DFT results

| Compound | Symmetry | Method | Remark | Result |
|---|---|---|---|---|
| C$_{16}$H$_{14}$Cu$_{2}$I$_{2}$N$_{4}$S$_{2}$ | P2$_{1}$/c | r2SCAN+rVV10 | - | m$_{e}$* along a 1.6 m_e; electron effective mass along the b axis 11 m_e; m$_{e}$* (⊥ ab) 13 m_e |
| Cr6Ni16Si7 | Fm-3m | r²SCAN | metallic, and in good metals electrons carry most of the heat | K/μ 1.87; longitudinal speed of sound 6.69 km s⁻¹; S-wave velocity V$_{S}$ 3.74 km s⁻¹; mean sound velocity v$_{m}$ 4.16 km s⁻¹; Debye temperature 547 K; κ$_{ph}$,min 1.5 W/mK |
| palladium gold telluride (PdAuTe$_{3}$) | P2$_{1}$/m | r2SCAN+rVV10 | - | density of states at the Fermi level with spin-orbit coupling 0.36 per eV per atom |
| V$_{4}$C$_{2}$P | Cmcm | r²SCAN | - | bare Drude plasma energy 2.88 eV; lowest bare plasma energy over all polarisations 2.56 eV; ħω of the lowest plasmon 22.72 eV; plasmonic quality factor −ε$_{1}$/ε$_{2}$ at 633 nm 0.14; total solar absorptance of an opaque surface 40 %; T$_{vis}$ of a 10 nm film 23 % |
| Ca$_{2}$BO$_{3}$Cl | P2$_{1}$/c | r²SCAN | - | B 2p PDOS per atom integrated over occupied states 1.0; occupied B 2p band centre relative to the VBM -3.94 eV; O 2p PDOS per atom integrated over occupied states 5.1; occupied O 2p band centre relative to the VBM -2.25 eV; Cl 3p PDOS per atom integrated over occupied states 5.7; occupied Cl 3p band centre relative to the VBM -2.33 eV |
| C$_{12}$H$_{17}$NO$_{4}$S | P2$_{1}$ | r2SCAN+rVV10 | - | energy spacing of the two uppermost valence bands 0.00 eV |
| YFe$_{6}$Ga$_{6}$ intermetallic | Immm | r²SCAN | - | plasma frequency ω$_{p}$ 3.11 eV; rms band velocity at the Fermi level 3.59 ×10⁵ m/s; ρ$_{0λ}$ product 21.8 ×10⁻¹⁶ Ω m²; min. plasma freq. 2.56 eV; maximum plasma energy ħω_p 3.90 eV; ρ × λ (best axis) 16.7 ×10⁻¹⁶ Ω m² |
| CdMgGe$_{2}$O$_{6}$ | C2/c | r²SCAN | - | hole effective mass at 19° from the a axis 1.2 m_e; m$_{h}$* along b 5.4 m_e; hole effective mass at 19° from the normal to the ab plane 7.8 m_e |
| Y(HSO4)3·H2O | P-1 | r²SCAN | - | O 2p PDOS per atom integrated over occupied states 4.9; occupied O 2p band centre relative to the VBM -3.06 eV |
| C$_{24}$H$_{32}$CuN$_{8}$O$_{4}$S$_{2}$ | P$\bar{1}$ | r2SCAN+rVV10 | - | C$_{45}$ 0.2 GPa; C$_{46}$ 0.5 GPa; C$_{56}$ 2.1 GPa |
| yttrium rhenium silicide (YRe$_{4}$Si$_{2}$) | P4$_{2}$/mnm | r²SCAN | - | yttrium 4d density of states at the Fermi energy per eV per yttrium atom 0.44; rhenium 5d density of states at the Fermi energy per eV per rhenium atom 0.56; silicon 3p density of states at the Fermi energy per eV per silicon atom 0.14 |
| magnesium aluminum silicide (Mg$_{2}$Al$_{3}$Si$_{2}$) | C2/m | r²SCAN | - | shortest Si–Si bond length 2.33 Å; minimum aluminum–silicon bond distance d$_{min}$ 2.56 Å; minimum magnesium–silicon bond distance d$_{min}$ 2.70 Å |
| C10H24Cl2GeP2 | C2/c | r2SCAN+rVV10 | - | zz component of the Cl electric-field-gradient tensor in its principal axis system 9.58 ×10²¹ V/m²; asymmetry parameter of the electric field gradient at Cl 0.05; abs(C$_{Q}$) for Cl 18.9 MHz; highest zero-field quadrupole resonance frequency of the Cl nuclei 9.46 MHz |
| Hf$_{3}$Re$_{2}$Zn intermetallic | P4/mmm | r²SCAN | - | plasma frequency ω$_{p}$ 4.46 eV; rms band velocity at the Fermi level 4.83 ×10⁵ m/s; ρ$_{0λ}$ product 13.6 ×10⁻¹⁶ Ω m²; min. plasma freq. 4.17 eV; maximum plasma energy ħω_p 4.60 eV; ρ × λ (best axis) 12.3 ×10⁻¹⁶ Ω m² |
| Sr2NiRh3 | R-3m | r²SCAN | - | modulus of elasticity in shear 38.0 GPa; elastic modulus 102 GPa; Poisson ratio 0.34; theoretical density 8.17 g/cm^3; hydrostatic bulk modulus 106 GPa; universal anisotropy 0.09 |
| cesium iron chloride (Cs$_{3}$Fe$_{2}$Cl$_{9}$) | P$\bar{3}$m1 | HSE | - | calculated band gap 3.07 eV |